We ran PBEsol on a neutral palladium-site vacancy (V_Pd) in triclinic Ba₃PdSn₃ in P-1 (28-atom cell) and found that its mean radial displacement of the defect's first coordination shell (positive outward) is 0.113 Å and its maximum host-atom displacement Δr_max is 0.389 Å. When a neutral tin-on-nickel antisite defect (Sn_Ni) in cubic NiAlSn in F-43m (24-atom cell) is calculated with r2SCAN, the mean radial displacement of the defect's first coordination shell (positive outward) is 0.246 Å and the maximum host-atom displacement Δr_max is 0.255 Å. We ran r2SCAN on a neutral magnesium-on-silver antisite defect (Mg_Ag) (site 4 of 5) in tetragonal Mg₃Ag₁₂Al in P4/mmm (32-atom cell) and found that its mean radial displacement of the defect's first coordination shell (positive outward) is 0.028 Å and its maximum host-atom displacement Δr_max is 0.111 Å. We ran r2SCAN on a neutral sulfur-on-mercury antisite defect (S_Hg) in trigonal BeCdHgS₃ in P3m1 (24-atom cell) and found that its mean radial displacement of the defect's first coordination shell (positive outward) is -0.050 Å and its maximum host-atom displacement Δr_max is 0.362 Å. We ran r2SCAN on a neutral scandium-site vacancy (V_Sc) (next to 4 S and 2 Se) in cubic Sc₄SeS₃ in Pm-3m (32-atom cell) and found that its mean radial displacement of the defect's first coordination shell (positive outward) is -0.017 Å and its maximum host-atom displacement Δr_max is 0.114 Å. We ran r2SCAN on a neutral hafnium-site vacancy (V_Hf) (next to 3 C) in trigonal Hf₈Al₂C₃N₃ in P-3m1 (48-atom cell) and found that its mean radial displacement of the defect's first coordination shell (positive outward) is 0.132 Å and its maximum host-atom displacement Δr_max is 0.137 Å. When a neutral Sb vacancy (site 1 of 2) in Al5AsSb4 in Imm2 (50-atom cell) is calculated with r2SCAN, the mean radial displacement of the defect's first coordination shell (positive outward) is -0.284 Å and the maximum host-atom displacement Δr_max is 0.908 Å. We ran r2SCAN on a neutral nitrogen-site vacancy (V_N) in trigonal HfMoN in P3m1 (27-atom cell) and found that its mean radial displacement of the defect's first coordination shell (positive outward) is 0.094 Å and its maximum host-atom displacement Δr_max is 0.179 Å. We ran r2SCAN on a neutral copper-on-nickel antisite defect (Cu_Ni) in tetragonal NiAg₂Cu₄ in I4mm (35-atom cell) and found that its mean radial displacement of the defect's first coordination shell (positive outward) is 0.015 Å and its maximum host-atom displacement Δr_max is 0.019 Å. We ran r2SCAN on a neutral Rh vacancy in Hf2TiRh2NiAl3 in Amm2 (27-atom cell) and found that its mean radial displacement of the defect's first coordination shell (positive outward) is -0.009 Å and its maximum host-atom displacement Δr_max is 0.142 Å. When a neutral cobalt-on-iron antisite defect (Co_Fe) (next to 8 Co) in tetragonal Fe₃Co₂ in I4/mmm (25-atom cell) is calculated with r2SCAN, the mean radial displacement of the defect's first coordination shell (positive outward) is -0.007 Å and the maximum host-atom displacement Δr_max is 0.007 Å. We ran PBEsol on a neutral gold-site vacancy (V_Au) (site 4 of 7) in orthorhombic MnAu₁₄Ge in Amm2 (32-atom cell) and found that its mean radial displacement of the defect's first coordination shell (positive outward) is -0.062 Å and its maximum host-atom displacement Δr_max is 0.179 Å. When a neutral aluminum-site vacancy (V_Al) in hexagonal LaNi₂Al₃ in P6/mmm (36-atom cell) is calculated with r2SCAN, the mean radial displacement of the defect's first coordination shell (positive outward) is 0.048 Å and the maximum host-atom displacement Δr_max is 0.152 Å. We ran r2SCAN on a neutral arsenic-site vacancy (V_As) in orthorhombic In₃AlAs₂Sb₂ in Fmm2 (32-atom cell) and found that its mean radial displacement of the defect's first coordination shell (positive outward) is -0.157 Å and its maximum host-atom displacement Δr_max is 0.705 Å. When a neutral calcium-site vacancy (V_Ca) in tetragonal CaLa₂Pd₂ in P4/mbm (30-atom cell) is calculated with r2SCAN, the mean radial displacement of the defect's first coordination shell (positive outward) is 0.161 Å and the maximum host-atom displacement Δr_max is 0.164 Å. We ran PBEsol on a neutral phosphorus-site vacancy (V_P) in tetragonal BaMnRhP₂ in I-4m2 (25-atom cell) and found that its mean radial displacement of the defect's first coordination shell (positive outward) is -0.053 Å and its maximum host-atom displacement Δr_max is 0.103 Å.